DFT results

According to LDA, VHfSe4 (No. 164) has a density of electronic states g(E) within roughly 0.2 eV on either side of the Fermi level of 0.431 states/eV per atom, a spin polarization around the Fermi energy of 34.86 % and a highest spin moment of any atom of 0.973 μB.

According to rev-vdW-DF2, SnWS3Se (No. 156) has a density of electronic states g(E) within roughly 0.2 eV on either side of the Fermi level of 0.232 states/eV per atom.

According to r²SCAN, Si2CGe (No. 25) has a density of electronic states g(E) within roughly 0.2 eV on either side of the Fermi level of 0.101 states/eV per atom.

At the LDA+SOC level, 1T-PtSe2 (P-3m1) shows a density of electronic states g(E) within roughly 0.2 eV on either side of the Fermi level of 0.230 states/eV per atom and a Fermi-surface average of vF of 3.466 10⁵ m/s.

At the GGA-PBEsol level, MgAl (R-3m) (on the lattice of InAl) shows a density of electronic states g(E) within roughly 0.2 eV on either side of the Fermi level of 0.425 states/eV per atom and a Fermi-surface average of vF of 11.74 10⁵ m/s.

According to r2SCAN+rVV10, NiFe3B4 (No. 8) has a density of electronic states g(E) within roughly 0.2 eV on either side of the Fermi level of 0.511 states/eV per atom, a spin polarization around the Fermi energy of -40.22 % and a highest spin moment of any atom of 1.741 μB.

At the GGA-PBE level, W2Ag (Fmmm) (+1.5% uniaxial strain along [100]) shows a density of electronic states g(E) within roughly 0.2 eV on either side of the Fermi level of 0.718 states/eV per atom, a Fermi-surface average of vF of 5.100 10⁵ m/s, a ΔE vs. the undeformed cell of 1.828 meV per atom and an axial stress under uniaxial loading (tensile positive) of 2.603 GPa.

At the GGA-PBEsol level, PbGe (F-43m) shows a density of electronic states g(E) within roughly 0.2 eV on either side of the Fermi level of 0.172 states/eV per atom and a Fermi-surface average of vF of 8.294 10⁵ m/s.